DFT results

1. rhombohedral GeMn2Se6Ta [R-3]: r²SCAN+rVV10 density 6.11 g/cm³, energy above competing phases 41 meV/atom, cohesive energy 4.26 eV/atom
2. monoclinic AgO5RuTa [P2_1/c]: r2SCAN density 8.18 g/cm³, energy above competing phases 41 meV/atom, cohesive energy 5.72 eV/atom, states at Fermi level 0.07 per eV per atom
3. orthorhombic GaPdS3 [Pnnm]: r²SCAN+rVV10 density 4.27 g/cm³, energy above competing phases 51 meV/atom, cohesive energy 3.89 eV/atom
4. orthorhombic AlBaNi2 [Pnma]: r2SCAN density 5.87 g/cm³, energy above competing phases 261 meV/atom, cohesive energy 3.86 eV/atom, states at Fermi level 0.74 per eV per atom
5. monoclinic AlNZn [Pm]: r2SCAN density 4.84 g/cm³, energy above competing phases 53 meV/atom, cohesive energy 4.32 eV/atom, states at Fermi level 0.09 per eV per atom
6. monoclinic MoO7Zr2 [P2_1/c]: r²SCAN+rVV10 density 5.45 g/cm³, energy above competing phases 54 meV/atom, cohesive energy 6.86 eV/atom
7. monoclinic AsFeSe2Ti [P2/m]: r²SCAN+rVV10 density 6.20 g/cm³, energy above competing phases 105 meV/atom, cohesive energy 4.39 eV/atom, states at Fermi level 0.37 per eV per atom
8. Cu5Al3Cr2O10 [C2/m]: r²SCAN+U density 5.33 g/cm³, energy above competing phases 7 meV/atom
9. monoclinic Ba12Bi9Lu5O42 [C2/m]: LDA density 8.20 g/cm³, energy above competing phases 29 meV/atom
10. monoclinic FeO2Rb [P2_1/c]: r²SCAN+U density 4.25 g/cm³, energy above competing phases 5 meV/atom
11. trigonal InOW [P-3]: r2SCAN density 10.31 g/cm³, states at Fermi level 0.27 per eV per atom
12. cubic O24Sr7V8 [Pm-3m]: r2SCAN density 5.26 g/cm³, energy above competing phases 51 meV/atom, cohesive energy 6.00 eV/atom
13. monoclinic F8GeHf [C2/c]: r²SCAN+rVV10 density 5.50 g/cm³, energy above competing phases 46 meV/atom, cohesive energy 5.09 eV/atom
14. monoclinic Ga3O6Zr [P2_1/c]: r2SCAN density 5.95 g/cm³, energy above competing phases 103 meV/atom, cohesive energy 5.54 eV/atom
15. triclinic F6LaMn [P-1]: r²SCAN+U density 4.71 g/cm³, energy above competing phases 24 meV/atom
16. triclinic Co3KO12Ru4 [P-1]: r2SCAN density 5.45 g/cm³, cohesive energy 4.89 eV/atom